When monoclinic TlKRb2I4 (P2/m) (+2.4% uniaxial strain along [100]) is calculated with rVV10, the calculated band gap is 3.20 eV.

When monoclinic MoRb2O2S2 (C2/c) is calculated with DFT-HSE06, the calculated band gap is 3.24 eV.

We ran M05 on triclinic Hg2AsI2 (P-1) (at 2 GPa) and found that its calculated band gap is 2.71 eV.

We ran DFT-HSE06 on hexagonal HfB2 (-1% uniaxial strain along [1-100]) and found that its calculated band gap is 0.00 eV. In experiments on unstrained HfB2 (P6/mmm), the band gap is 0 eV (a metal, no gap).